compound & space group & theory & spin moment at the Gd site [Bohr magnetons] \\
\hline
GdIr2 & Fd-3m & PBEsol & 6.97 \\